Computed values

When the (001) face of CuPd₂Pt (Cmcm) (7.6 Å film) is calculated with PBEsol (remark: doubtful), the density of states within about 0.2 eV of the Fermi energy is 1.461 states/eV per atom.
When Se substituting for Te in SiTeI (C2/m) (16.7% Se) is calculated with DD-r2SCANH, the theoretical largest gap near E_F is 2.218 eV and the theoretical electronic gap between occupied and empty levels is 2.218 eV.
When AlO (I4/mmm) is calculated with B3PW91, the average volume per atom is 13 A^3/atom.
When an isolated sheet of Sn₄TiS₅Se₅ (Cm) (1 layer) is calculated with HSE03, the ionization potential (IP) is 6.4 eV.